formula	symmetry	case	theory	result
Mg$_{2}$Pb (magnesium plumbide)	-	film with its surfaces parallel to the (110) planes, thickness of about 10 Å, with substitution of the outermost Pb by Sn	HSE03	electron affinity (EA) 3.45 eV
iron nickel palladium boride Fe$_{4}$NiPd$_{3}$B$_{8}$	#8	-	r²SCAN	volume per atom 8.7 Å³ per atom
3R graphite (carbon)	-	atomically thin sheet, 3 monolayers	r2SCAN+rVV10	cleavage energy E$_{cl}$ 0.41 J/m^2
Fe$_{2}$Ni$_{3}$ intermetallic	-	film with its surfaces parallel to the (001) planes, approximately 13 Å thick, {110} in cubic notation	GGA-PBE	magnetic moment 1.49 μB/atom